Computed values

With HSE06, we obtain for LiNd6O13B3F2 (C2/c, monoclinic) (remark: 4f levels left out) a computed band gap of 5.99 eV.
Calculations on ZnPt2O6 (P-31m) with r²SCAN yield a formation energy of -0.67 eV/atom.
Calculations on Ta3Ti2Ge3 (P6_3/mcm, hexagonal) with r²SCAN yield a colour CIELAB (L*) of 78, a colour CIELAB (a*) of -5, a colour CIELAB (b*) of 5 and a colour CIELAB (C*) of 7.
Calculations on Pt7ScP2 (I4/mmm, tetragonal) with r²SCAN yield a states at Fermi level with spin-orbit coupling of 0.26 per eV per atom and a cohesive energy with spin-orbit coupling of 5.37 eV/atom.
With r²SCAN, we obtain for K4P2S6·4H2O (P2_1/c, monoclinic) an electron density of states mass of 1.5 m_e, an effective density of conduction states at 300 K of 4.5e+19 per cm³, a distance to the next conduction band of 0.02 eV, a hole mass of 4.5 m_e, a hole density of states mass of 6.5 m_e and an effective density of valence states at 300 K of 4.2e+20 per cm³.
Calculations on Zn2Pd2MgSc2 (C2/m, monoclinic) with r²SCAN yield a field gradient Vzz (Zn) of -2.61 ×10²¹ V/m², a field gradient's asymmetry (Zn) of 0.03, a quadrupole coupling size (Zn) of 7.71 MHz and a highest NQR line (Zn) of 2.31 MHz.
Calculations on ZnScCrS4 (Imma) with r²SCAN yield a bulk over shear modulus of 2.19, a longitudinal sound speed of 6.23 km/s, a transverse sound speed of 3.32 km/s, a mean sound speed of 3.71 km/s, a Debye temperature of 413 K and a minimum lattice thermal conductivity of 1.0 W/(m K).
Calculations on AlIn2MgBa (I-4m2, tetragonal) with r²SCAN yield a width of hyperbolic range of 0.00 eV and a mean interband ε2 from 800 to 2500 nm of 25.
Calculations on CaSHI (P6_3mc, hexagonal) with r2SCAN+rVV10 yield an electron mass (in the ab plane) of 0.58 m_e and an electron mass (along c) of 1.4 m_e.
Calculations on RbAuBr4 (P21/c) with r2SCAN+rVV10 yield a field gradient Vzz (Rb) of -1.89 ×10²¹ V/m², a field gradient's asymmetry (Rb) of 0.75, a quadrupole coupling size (Rb) of 6.09 MHz and a highest NQR line (Rb) of 3.32 MHz.
With r2SCAN+U, we obtain for V6O13 (C2/m) an elastic constant (C44) of 62.1 GPa, an elastic constant (C55) of 66.1 GPa, an elastic constant (C66) of 54.1 GPa, an elastic constant (C15) of 0.9 GPa, an elastic constant (C25) of -0.9 GPa and an elastic constant (C35) of 9.3 GPa.
With r²SCAN, we obtain for Ba3Co4Si16 (I4/mmm) a states at the Fermi level of 0.57 per eV per atom.